Calculated properties

Task: estimate the DFT (r2SCAN) result for a single O vacancy in the near-interface region of an amorphous Al2O3/(-201)-oriented β-Ga2O3 structure (z = 0.7 Å into a-Al2O3 (z = 0 at interface 2), bonding neighbors: 2 Al, 2 Ga) (remark: one site in one model; a metastable level in HSE06; a lower structure may be missing; the same calculation in HSE06 missed its lab check).
Answer: transition level above valence band of β-Ga2O3 (+2/+1) 2.92 eV